Q: What does PBEsol give for Pd3 Rb2 Se4 (#70)?
A: The d_max from Rb to its first coordination shell is 4.207 angstrom.

Q: What does PBE give for Rb2SrPbBr6 (P21/c) (-3.6% uniaxial strain along [100])?
A: The d_max from Rb to its first coordination shell is 4.136 angstrom and the mean transverse normal strain is 0.902 %.

Task: estimate the PBE result for Pt1 Rb2 S2 (#71) (uniaxially strained by -3.6% along [100]).
Answer: d_max from Rb to its first coordination shell 4.294 angstrom and mean transverse normal strain 1.002 %

Task: estimate the PBEsol result for ordered Cs0.5Rb1.5Se3 (#8) ((001) plane strained biaxially by -1.5%).
Answer: d_max from Rb to its first coordination shell 3.918 angstrom and strain perpendicular to the (001) plane 1.336 %

Task: estimate the LDA result for RbPbI2Br (Pmmm) (at 2 GPa).
Answer: d_max from Rb to its first coordination shell 4.130 angstrom and volumetric change -8.274 %

Q: What does PBEsol give for ordered Rb0.4K0.6Cl (#12) ((001) plane strained biaxially by +1%)?
A: The d_max from Rb to its first coordination shell is 3.374 angstrom and the strain perpendicular to the (001) plane is -0.859 %.

Task: estimate the PBE result for ordered RbSnCl1.5I1.5 (#47).
Answer: d_max from Rb to its first coordination shell 4.976 angstrom

Q: What does PBEsol give for Au1 Rb1 Se1 (#63) ((001) plane strained biaxially by +3%)?
A: The d_max from Rb to its first coordination shell is 4.110 angstrom and the strain perpendicular to the (001) plane is -2.285 %.

Q: What does PBEsol give for rubidium tetrachlorocuprate (#64)?
A: The d_max from Rb to its first coordination shell is 3.503 angstrom.

Task: estimate the PBE result for O4 Rb4 Sn1 (#2) (uniaxially strained by +2% along [100]).
Answer: d_max from Rb to its first coordination shell 3.404 angstrom and mean transverse normal strain -0.597 %

Task: estimate the PBE result for CsRbLi4Cl6 (C2/m) (-0.5% biaxial strain in the (001) plane).
Answer: d_max from Rb to its first coordination shell 4.414 angstrom and strain perpendicular to the (001) plane 0.225 %

Task: estimate the LDA result for Rb2Cr2O7 (C2/c) (-1.5% uniaxial strain along [010]).
Answer: d_max from Rb to its first coordination shell 2.964 angstrom and mean transverse normal strain 0.168 %

Task: estimate the PBE result for Tl5RbCl5Br (Pmmm) (-1.6% biaxial strain in the (001) plane).
Answer: d_max from Rb to its first coordination shell 3.346 angstrom and strain perpendicular to the (001) plane 1.558 %

Q: What does PBEsol give for ordered Rb0.5Na0.5LiCl3 (#25) (at a pressure of 1.5 GPa)?
A: The d_max from Rb to its first coordination shell is 3.469 angstrom and the volumetric change is -6.053 %.